Calculated properties

We ran DFT (r2SCAN) on the (11$\bar{2}$0) face of iridium monoboride (space group P$\bar{6}$m2) (d$_{slab}$ = 10.6 Å) and found that its work function Φ is 5.40 eV.